Calculated properties

hydroxylated (101) surface of α-cristobalite SiO2 with 4.9 single silanol groups nm⁻², etch step (*NH)3SiF + HF(g) + H2O(g) → (*NH)2SiF2 + *NH2 + H2O(g) (HF breaking the Si-N back bond, with H2O as the proton's relay; NH in place of three of the site's O neighbours), 1.63 nm^2 surface supercell by transition-state theory on ωB97M-V//r²SCAN+rVV10 with a CCSD(T) cluster correction (remark: r2SCAN+rVV10 missed its lab check on barriers; a lower path may exist) → log10 of the rate constant of crossing the barrier in s⁻¹ (from the adsorbed state, 25 °C) -12.4, log10 of the rate constant of crossing the barrier in s⁻¹ (from the adsorbed state, 250 °C) -2.2, log10 of the rate constant of crossing the barrier in s⁻¹ (from the adsorbed state, 600 °C) 3.1
β-Si3N4(0001) with 6.0 NH2 and 6.0 NH per nm², reaction N-SiH2Cl* + NH3 → N-SiH2(NH2)* + HCl (co-reactant's ligand exchange; following N-H* + SiH2Cl2 → N-SiH2Cl* + HCl; the grafted Si is bonded to one NH of the surface), 1.50 nm² cell by transition-state theory on rev-vdW-DF2//r²SCAN+rVV10 (remark: r2SCAN+rVV10 missed its lab check on barriers; the products lie above the transition state) → log10 of the rate constant of crossing the barrier in s⁻¹ (from the adsorbed state, 300 °C) 6.9, log10 of the rate constant of crossing the barrier in s⁻¹ (from the adsorbed state, 400 °C) 7.6